{"compound": "Sr2MnZnO2SeS", "space_group": "P3m1", "method": "DFT (PBEsol)", "calculated bandgap [eV]": 0.36}
{"compound": "ordered Ba0.5Sr0.5ZrO3", "space_group": "R3m", "system": "at p = 10 GPa", "method": "HISS+SOC", "remark": "doubtful: the cell's symmetry or starting geometry may have kept it from a lower structure", "calculated bandgap [eV]": 5.76}
{"compound": "ordered Hf0.5Zr0.5B", "space_group": "P4/mmm", "system": "using the HfZrC2 cell parameters", "method": "DFT-LDA", "calculated bandgap [eV]": 0.00}
{"compound": "Sr2AlNbO6", "space_group": "Fm-3m", "method": "DFT (PBEsol)", "calculated bandgap [eV]": 3.06}